## monoclinic hafnia, hydrogen–fluorine defect pair (H_i–F_i), charge -1, spin 1/2, about C1 symmetry, nucleus: F with 3 Hf at 2.10 to 2.49 Å and 2 O at 2.25 Å, part of the defect, 3.45 Å from the atom with the most spin
PBEsol on HSE06 geometries results
remark: this charge is never the stable one
Voronoi atomic spin population ρ: 0.003 electrons

## 3C-SiC (F-43m), interstitial C, 3C polytype, charge 0, spin 1, about D2d symmetry, nucleus: Si with 4 C at 1.88 to 1.90 Å, 3.46 Å from the atom with the most spin, mean of 8 alike
HSE06 results
Voronoi atomic spin population ρ: 0.001 electrons

## diamond cubic Si (Fd-3m), Pt on Si's site next to interstitial H, charge 0, spin 1/2, about Cs symmetry, nucleus: Si with 3 Si at 2.33 to 2.38 Å, 1 H at 2.35 Å and 1 Pt at 2.37 Å, 2.37 Å from the atom with the most spin, mean of 2 alike
PBEsol on HSE06 geometries results
Voronoi atomic spin population ρ: 0.124 electrons

## beta-silicon nitride (#176), interstitial platinum atom (Pt_i), charge +1, spin 1/2, about Ci symmetry, nucleus: Si with 4 N at 1.71 to 1.77 Å, 2.84 Å from the atom with the most spin, mean of 2 alike
PBEsol on HSE06 geometries results
Voronoi atomic spin population ρ: -0.001 electrons

## α-quartz silicon dioxide (#154), interstitial gold atom (Au_i), charge 0, spin 1/2, about C1 symmetry, nucleus: Au with 4 O at 2.33 to 2.65 Å and 1 Si at 2.42 Å, part of the defect and with the most spin
DD-PBE0 on HSE06 geometries results
remark: this charge is never the stable one
Voronoi atomic spin population ρ: 0.429 electrons

## zincblende Si0.5Ge0.5, interstitial iron atom (Fe_i), an ordered alloy, charge 0, spin 1, about Td symmetry, nucleus: Si with 4 Ge at 2.40 Å, 6.05 Å from the atom with the most spin, mean of 12 alike
HSE06 results
Voronoi atomic spin population ρ: -0.001 electrons